## H6NC2OCl (P21/m)
r2SCAN+rVV10 results
theoretical largest E_g near the Fermi energy: 4.800 eV
theoretical energy gap between occupied and unoccupied states: 4.800 eV

## Ge11Si5 (P1), C substituting for Ge (site 1 of 11), 1 in 44
GGA-PBEsol results
theoretical largest E_g near the Fermi energy: 0.284 eV
theoretical energy gap between occupied and unoccupied states: 0.284 eV

## orthorhombic iron disilicide, Cd_Si center (site 2 of 2), 6.25% Cd substitution
LDA results
remark: doubtful: the moment doesn't fit the electron count, so bands are partly filled on this k-mesh
theoretical largest E_g near the Fermi energy: 0.206 eV
theoretical energy gap between occupied and unoccupied states: 0.000 eV
measured: undoped FeSi2 (β, Cmce): band gap 0.85 eV (direct)

## Al4Sb3P (P-43m, #215), neutral P_Al center, supercell size: 32 atoms
GGA-PBEsol results
theoretical largest E_g near the Fermi energy: 0.414 eV
theoretical energy gap between occupied and unoccupied states: 0.414 eV

## K4Ta3BiO12 (Im-3m), neutral O interstitial, 40-atom cell
HSE12s+SOC results
theoretical largest E_g near the Fermi energy: 2.386 eV
theoretical energy gap between occupied and unoccupied states: 2.386 eV

## chalcopyrite cadmium silicon diarsenide (I-42d, #122), Ru_Si center, 1 in every 8 substituted
HSE results
theoretical largest E_g near the Fermi energy: 0.979 eV
theoretical energy gap between occupied and unoccupied states: 0.979 eV
measured: CdSiAs2 (chalcopyrite, I-42d): band gap 1.52 eV (300 K, direct, undoped)

## Y2Sc3InN6 (P2/m), As substituting for N (next to 4 Sc and 2 Y), 1 in 12
HSE results
theoretical largest E_g near the Fermi energy: 0.936 eV
theoretical energy gap between occupied and unoccupied states: 0.936 eV

## ScIn2GaO6 (Cm, #8), neutral V_O center (next to 3 In and 2 Sc), supercell size: 30 atoms
GGA-PBEsol results
theoretical largest E_g near the Fermi energy: 1.380 eV
theoretical energy gap between occupied and unoccupied states: 1.380 eV

## Na2AcSbTe4 (P2/m, #10), Se_Te center (next to 1 Ac, 3 Na and 2 Sb), 1 in every 16 substituted
HSE results
theoretical largest E_g near the Fermi energy: 1.237 eV
theoretical energy gap between occupied and unoccupied states: 1.237 eV

## CaP2O4H4 (C2/c, #15), F_O center (2-fold site), 1 in every 16 substituted
DD-RSH-CAM results
remark: doubtful
theoretical largest E_g near the Fermi energy: 5.266 eV

## zinc metasilicate ilmenite, Ge_Si center, 7.14% Ge substitution
DSH results
theoretical largest E_g near the Fermi energy: 7.346 eV
theoretical energy gap between occupied and unoccupied states: 7.346 eV

## CuI2O6 (P21)
HISS results
remark: doubtful
theoretical largest E_g near the Fermi energy: 4.542 eV

## TlHgInCl6 (P312), neutral In interstitial, 27-atom cell
HSE results
theoretical largest E_g near the Fermi energy: 1.065 eV
theoretical energy gap between occupied and unoccupied states: 0.900 eV
total spin moment per cell: 1 μB
maximum spin magnetic moment on a single atom: 0.382 μB

## Mg2ZnAs2 (P3m1, #156), Be_Mg center (6-fold site), 1 in every 12 substituted
WC results
theoretical largest E_g near the Fermi energy: 0.515 eV
theoretical energy gap between occupied and unoccupied states: 0.515 eV

## Cs2SrSn2S4 (C2/m)
HSE results
theoretical largest E_g near the Fermi energy: 1.416 eV
theoretical energy gap between occupied and unoccupied states: 1.416 eV

## Cs5Nb2S4Br9 (Immm, #71), neutral V_Nb center, supercell size: 40 atoms
DD-r2SCANH results
theoretical largest E_g near the Fermi energy: 2.920 eV
theoretical energy gap between occupied and unoccupied states: 2.920 eV
total spin moment per cell: 1 μB
maximum spin magnetic moment on a single atom: 0.366 μB